Task: estimate the r2SCAN meta-GGA result for Ir on C's site in Si2CN4 (Aea2) (remark: the spin is unsure).
Answer: Ir site-projected magnetic moment inside the PAW augmentation sphere, defect charge +2 0.31 μB, Ir site-projected magnetic moment inside the PAW augmentation sphere, defect charge 0 0.34 μB, Ir site-projected magnetic moment inside the PAW augmentation sphere, defect charge -2 0.54 μB and Ir site-projected magnetic moment inside the PAW augmentation sphere, defect charge -4 0.47 μB